DFT results

MgCdSSe [R3m] by rSCAN (remark: doubtful: it includes the strain energy of another functional's geometry) => enthalpy of formation -1.16 eV per atom
BAl2NP2 [P3m1] by PET-MAD-S 1.6+D3(BJ) (machine-learned potential) => volume per atom 13.9 Å3/atom